Calculated properties

Crystal, Space group, System, Theory, Remark, ΔE_sub [eV]
MgCd4Zn3S8, No. 6, "substitutional In on the Cd site (site 3 of 4), 1 in 8", LDA, doubtful: it includes the strain energy of another functional's geometry, 0.81